{"formula": "α-cristobalite SiO2(101) with 4.9 single silanols per nm², then modified (added HCl: 0.6 per nm²)", "case": "recoil ejection of Cl from the surface, kick along the outward normal to the Cl atom, which has 1 Cl-Si bond to the surface and lies 1.59 Å below the highest atom, 1.63 nm² cell at 0 K", "xc": "r²SCAN+rVV10 on r²SCAN geometries", "remark": "not checked against measurements", "frozen-atom removal energy (to take neutral Cl far away with every atom frozen) [eV]": 5.18}
{"formula": "hydrogen-terminated silicon (100)-(2×1) with singly capped dimer atoms, modified by adding 0.8 × 10¹⁴ cm⁻² of HCl", "case": "recoil ejection of Cl from the surface, 1.18 nm² slab at 0 K, outermost Cl launched along the outward normal, 1 bond to substrate Si", "xc": "HSE06 on r²SCAN geometries", "remark": "the same calculation in r2SCAN missed its lab check on differences between elements' cohesive energies", "frozen-atom removal energy (to take neutral Cl far away with every atom frozen) [eV]": 4.16}
{"formula": "hydrogen-terminated Si0.5Ge0.5 (100)-(2×1) with singly capped dimer atoms, modified by adding 3.3 × 10¹⁴ cm⁻² of HF", "case": "recoil ejection of SiF3 from the surface, COM kick to SiF3 along the outward normal, 1 Si-Ge bond to slab, group's Si at depth 1.40 Å from topmost atom, A_cell = 1.22 nm², T = 0 K", "xc": "DFT-r2SCAN", "remark": "not checked against measurements", "frozen-atom removal energy (to take neutral SiF3 far away with every atom frozen) [eV]": 3.01}